DFT results

## Si, Al-Bi pair (Al(Si)–Bi(Si)), charge 0, atom: Bi with 3 Si at 2.61 Å and 1 Al at 2.66 Å, part of the defect
r²SCAN ΔSCF results
remark: such values missed their lab check, which had only other elements; one k-point can split like atoms by about 0.3 eV; the frozen core may make Bi's shifts too large
Bi 4f core-level shift with respect to Bi_Si in the +1 charge state: -0.61 eV
Bi 4f initial-state CLS vs. Bi_Si (q = +1): -0.62 eV
core-hole screening contribution to the Bi 4f binding-energy shift with respect to substitutional Bi_Si with charge +1: 0.01 eV

## GaN (gallium nitride), Co interstitial (Coᵢ), charge +1, spin 1, about C3v symmetry, nucleus: Ga with 4 N at 1.86 to 2.06 Å and 1 Co at 2.26 Å, 2.26 Å from the atom with the most spin, mean of 3 alike
HSE06 results
remark: the isotropic part lacks core polarization
⁶⁹Ga principal hyperfine coupling constant (smallest in magnitude): -24.2 MHz
⁶⁹Ga A-tensor eigenvalue of intermediate magnitude: -27.5 MHz
gallium-69 hyperfine parameter along the principal axis of strongest coupling: -27.5 MHz

## amorphous InGaZnO4 (cooled at 3 K/ps), Ga atom (bonded to 4 O; 3.49 Å from the defect) at interstitial H (charge -1; as H on metal; nearest metals In at 1.9 Å, In at 2.0 Å, Ga at 2.7 Å, Ga at 2.8 Å and Zn at 3.0 Å)
r2SCAN results
remark: such values missed their lab check; a learned potential made the glass; usually not the lowest form at this charge; the sign means little, as η is near 1
⁷¹Ga quadrupolar coupling constant C_Q: -14.3 MHz
electric field gradient asymmetry parameter: 0.94

## gas-phase reaction InMe2(dmp) + NH3 → InMe(NH2)(dmp) + CH4, dmp: 3-dimethylaminopropyl
ωB97M-V//PBE0-D3(BJ) results
remark: not checked against measurements; the barrier from the reactants' complex may be much higher
ΔH‡ (298 K), one step, relative to separated reactants: 98.8 kJ/mol
Gibbs free energy of activation at 298 K and 1 bar (one step, relative to separated reactants): 143 kJ/mol
Gibbs free energy of activation at 500 K and 1 bar (one step, relative to separated reactants): 175 kJ/mol
Gibbs free energy of activation at 700 K and 1 bar (one step, relative to separated reactants): 205 kJ/mol

## non-crystalline In-Zn oxide of metal composition In:Zn = 1:5, O atom (bonded to 4 Zn; 3.23 Å from the defect) at interstitial H (charge -1; as H on metal; nearest metals Zn at 1.6 Å, Zn at 1.7 Å, Zn at 2.7 Å, Zn at 2.7 Å and Zn at 2.8 Å)
r2SCAN results
remark: not checked against measurements; a learned potential made the glass; usually not the lowest form at this charge; without the cell's charged background, about 0.2 eV higher per unit of positive charge; with the core hole its sign may differ
initial-state O 1s core-level binding energy shift relative to the O average in the defect-free film: -0.27 eV
initial-state ΔBE(O 1s) vs. the same atom without the defect: -0.01 eV

## a stack of α-In2Se3-type Ga2Se3 (fourfold side down), α-In2Se3-type Ga2Se3 (fourfold side down) and α-In2Se3-type Ga2Se3 (fourfold side up) (bottom to top) in AbBcA BcCaB CbAaC stacking, sites lettered from the bottom, anions in capitals
LDA results
remark: not checked against measurements
lattice constant a (taken from the isolated layer and kept fixed): 3.736 angstrom

## am-SiO₂ with a surface OH concentration of 4.1 per nm², C atom (in C4H10AlO; bonded to 3 H and C; one of 2 alike) of reacted AlMe2(OiPr) (split into C4H10AlO (on O) and CH3 (on Si)), adsorbed at an areal density of 0.69/nm²
HSE06 ΔSCF on r²SCAN+rVV10 geometries results
remark: not checked against measurements; one small patch, and a learned potential made the glass; the surface is metastable, as it has a lower form; other products may be lower
C 1s binding energy shift relative to C bonded to 3 H and C in gas-phase AlMe2(OiPr): 0.04 eV

## Cu in place of one Si atom in the top plane of the Mo/Si-terminated tetragonal MoSi2(110) surface
rev-vdW-DF2 results
remark: this method missed its lab check on pure metals; reference state: run without spin, though it may be magnetic
energy of segregation from the corresponding site 4.5 Å deep to this site (negative if favorable): -1.23 eV

## cubic In₂O₃, Ni atom occupying an In lattice site (Ni(In)), In site in a shell of 6 O, mean radius 2.18 Å, charge states 0 and -1 with net moments of 1 μB and 2 μB respectively
HSE06 results
remark: such energies were too low in their lab check
vertical photoionisation energy for electron release from charge state -1: 2.13 eV

## OH adsorbed on Mo/N-terminated β-Mo2N(001)
rev-vdW-DF2 results
remark: this method missed its lab check
formation energy relative to H₂O(g) and H₂(g): -1.01 eV

## polar orthorhombic (space group No. 29) HfO₂ co-substituted with La (6.25% of cation sites) and Gd (6.25% of cation sites) plus compensating O-site vacancies (3.12% of O sites), σ = 0, Hf₂₈La₂Gd₂O₆₂ SQS (one configuration), homogeneous P reversal through P4_2/nmc
LDA results
remark: the same calculation in r2SCAN+rVV10 missed its lab check; includes an atom's hop to another site; real films switch at far lower fields
intrinsic coercive field from the maximum slope of the switching path, forward: 7.2 MV/cm
intrinsic coercive field from max. dE/dP along the path, backward switching: 6.7 MV/cm

## the gas-phase dissociative electron attachment e⁻ + C5F12 → CF3CF2CF2CF2CF2 + F⁻, parent molecule: perfluoropentane
B2GP-PLYP-D3(BJ)//ωB97X-D3(BJ) results
remark: not checked against measurements
thermochemical threshold Eth(0 K): 1.82 eV